reaction RuO(cymene)* → RuO* + cymene* on Ru(0001), cymene: p-cymene by r²SCAN+rVV10//rev-vdW-DF2 (remark: the same calculation in rev-vdW-DF2 missed its lab check; only an estimate, as no saddle converged) => transition-state energy relative to the adsorbed reactant 1.49 eV
reaction MoO2(acac)2* → MoO2(CH3C(O)CC(CH3)O)(acac)* + H* on Mo(110) precovered with 11.4 Si per nm², 1.75 nm² cell, acac: acetylacetonate by r²SCAN+rVV10//rev-vdW-DF2 (remark: the same calculation in rev-vdW-DF2 missed its lab check on clean surfaces' barriers; the barrier may be too high, as the path starts above the reactants' lowest state) => transition-state energy relative to the adsorbed reactant 1.84 eV, transition-state energy referenced to the vapour-phase reactant -2.07 eV
reaction Ir(MeCp)(chd)* → Ir(cyclo[CH2CHCHCHCHCH])(MeCp)* + H* on Ir(111) precovered with 1.2 (MeCp) per nm², 1.61 nm² cell, chd: 1,3-cyclohexadiene by rev-vdW-DF2 (remark: this method missed its lab check on clean surfaces' barriers) => transition-state energy relative to the adsorbed reactant 0.51 eV
the reaction AlHCl* → AlCl* + H* on Rh(111) by r²SCAN+rVV10//rev-vdW-DF2 (remark: the same calculation in rev-vdW-DF2 missed its lab check; a bond is so stretched that an adsorbate may be little more than its pieces; the slab's lower magnetic state isn't used) => transition-state energy relative to the adsorbed reactant 0.03 eV